{"formula": "clean InAs(110) surface", "case": "reaction Sn (adatom) + In (top layer) → Sn (top layer) + In (adatom) (incorporation of an adatom), 1.57 nm² cell", "xc": "r²SCAN+rVV10", "Bader charge of Sn as an adatom [e]": 0.29, "Bader charge of Sn in the topmost layer [e]": 0.46}
{"formula": "clean GaN(11-20) surface", "case": "neutral Sn atom on Ga's site, 1.14 nm² cell", "xc": "r²SCAN+rVV10", "QTAIM charge of the Sn atom in the top atomic layer [e]": 1.53, "second-layer Sn Bader charge [e]": 2.02, "Bader charge of Sn in the third atomic layer [e]": 2.02, "q(Sn), Bader, 4th atomic layer [e]": 2.04, "Bader atomic charge of Sn in the fifth atomic layer from the surface [e]": 2.00}
{"formula": "clean rutile SnO2(110) surface", "case": "top Sn atom (originally bonded to 5 O) carrying 2 dmae (the surface has 2 H on its O atoms; dmae = 2-dimethylaminoethoxide), 1.29 nm² cell", "xc": "r²SCAN+rVV10", "remark": "a state may be metastable; crowded by its periodic images; sensitive to the slab's thickness", "Bader net atomic charge (NAC) of Sn [e]": 2.58, "total Bader charge of the ligands [e]": -1.04, "outward shift of the Sn atom [Å]": 0.21, "d_min(Sn–surface) [Å]": 2.03, "number of bonds still linking the Sn atom to the surface": 4}
{"formula": "rhombohedral Bi2Se3", "sg": "R-3m", "case": "Sn on Bi's site", "xc": "r²SCAN+rVV10", "QTAIM charge of the Sn atom with the defect in the +1 charge state [e]": 1.33, "QTAIM charge of the Sn atom with the defect in the -1 charge state [e]": 0.90}
{"formula": "clean AlSb(110) surface", "case": "neutral Sn atom on Al's site, 1.61 nm² cell", "xc": "r²SCAN+rVV10", "QTAIM charge of the Sn atom in the top atomic layer [e]": 0.31, "second-layer Sn Bader charge [e]": 0.36, "Bader charge of Sn in the third atomic layer [e]": 0.37, "q(Sn), Bader, 4th atomic layer [e]": 0.39, "sixth-layer Sn Bader charge [e]": 0.38}